Calculated properties

Compound; Space group; Method; Remark; E_mix (ref. HfTiSi2O8 and HfTiGe2O8, both I-4m2) [meV per atom]
HfTiSiGeO8; I-4m2; PBE+U; doubtful: it includes the strain energy of another functional's geometry; -1.186